| crystal | symmetry | system | functional | remark | result |
|---|---|---|---|---|---|
| orthorhombic Be₆P₂BiAs | Fmm2 | - | DFT-PBE | - | speed of sound (shear waves, polycrystal) 3.441 km s⁻¹; elastic-constant Debye temperature TD 458.8 K |
| orthorhombic ordered PdGe₀.₅Si₀.₅ | Pmn2₁ | - | rev-vdW-DF2 | doubtful: it includes the strain energy of another functional's geometry | formation energy -0.5 eV atom⁻¹ |
| trigonal ordered Ta₀.₅Nb₀.₅N | P3̄m1 | - | DFT-PBEsol | - | volume 11 Å^3/atom |
| tetragonal PTO | P4mm | substitutional Ba impurity at the Pb site, 1 out of 6 | DFT (LDA) | - | calculated largest spacing between adjacent energy levels near the Fermi level 1.762 eV; calculated gap between the highest occupied and lowest unoccupied levels 1.762 eV |